Calculated properties

Compound & Symmetry & Case & observed & Theory & Remark & Result \\
\hline
silicon ditelluride & - & neutral Si monovacancy (V$_\text{Si}$) in a sheet, 24-atom simulation cell & - & mBEEF & - & calculated maximum gap around the Fermi energy 1.524 eV; calculated HOMO-LUMO energy gap ΔE$_{HL}$ 1.524 eV \\
TiTa2NbC4 & P4mm & Zr substituting for Ta (site 1 of 2), 1 in 8 & - & r2SCAN+SOC & doubtful: it includes the strain energy of another functional's geometry & substitution energy -0.54 eV \\
(110) Mg$_{3}$TaPd$_{4}$ surface & P4/mmm & 8.3 Å thick film & - & HSE12s & - & electron work function 4.03 eV \\
(010) Au$_{2}$GeBi$_{2}$ surface & P$\bar{1}$ & 18.0 Å thick film & - & r2SCAN meta-GGA & - & electron work function 4.15 eV \\
Cs$_{2}$Ag$_{2}$TiS$_{4}$ & P4$_{2}$/mcm & Ti-site Nb (Nb$_\text{Ti}$), 1 out of 4 & - & r2SCAN meta-GGA & - & substitution energy 2.10 eV \\
HfTa$_{2}$WSi$_{2}$ & Fmm2 & - & - & SCAN+rVV10 & - & calculated electronic band gap 0.00 eV \\
HfZrRuRh & F$\bar{4}$3m & neutral Zr antisite on the Hf site (Zr$_\text{Hf}$), 32 atoms per supercell, pure elements as reference & - & HSE06 hybrid DFT & doubtful: it includes the strain energy of another functional's geometry & E$_{form}$ 0.19 eV \\
TiSi & Cmmm & - & - & v2-sregTM & - & density of electronic states g(E) within roughly 0.2 eV on either side of the Fermi level 0.541 states/eV per atom; Fermi-surface average of v$_{F}$ 4.362 10⁵ m/s \\
Hf$_{6}$Ti$_{6}$AlIn$_{3}$ & Fmm2 & - & - & r2SCAN meta-GGA & - & volume per atom 19.6 Å³ per atom \\
tetragonal spinel copper chromite & - & Cu-site Ni (Ni$_\text{Cu}$), 1 out of 4 & - & r2SCAN meta-GGA & doubtful: the cells may differ in a second way, such as a distortion that only some of them made, so their differences needn't come from the stated change & density of electronic states g(E) within roughly 0.4 eV on either side of the Fermi level 0.420 states/eV per atom; near-E$_{F}$ spin polarization 54.66 % \\
(010) IrNi$_{5}$ surface & Amm2 & 6.4 Å thick film & - & HSE06 hybrid DFT & - & density of electronic states g(E) within roughly 0.2 eV on either side of the Fermi level 0.201 states/eV per atom; near-E$_{F}$ spin polarization 10.47 %; largest local spin magnetic moment μ$_{spin}$ 1.204 Bohr magnetons \\
(110) FrK$_{2}$As surface & Fm$\bar{3}$m & 8.8 Å thick film & - & HISS & - & calculated lowest direct bandgap 0.392 eV \\
Ge$_{5}$Si$_{2}$ & Cm & neutral Si monovacancy (V$_\text{Si}$) (site 1 of 4), supercell of 42 atoms, under germanium-rich conditions & - & r2SCAN+rVV10 & doubtful: it includes the strain energy of another functional's geometry & E$_{form}$ 3.21 eV \\
hcp Ru & P63/mmc & V substituting for Ru, 2.78% V & - & HSE06 hybrid DFT & - & density of electronic states g(E) within roughly 0.4 eV on either side of the Fermi level 0.629 states/eV per atom \\
TaPt & Pmma & - & TaPt (phase not stated): band gap 0 eV (a metal, no gap) & rVV10 & - & calculated electronic band gap 0.00 eV \\
hafnium germanate & I4$_{1}$/a & Hf-site Pt (Pt$_\text{Hf}$), 1 out of 4 & - & MS1 & - & calculated maximum gap around the Fermi energy 2.273 eV; calculated HOMO-LUMO energy gap ΔE$_{HL}$ 2.273 eV \\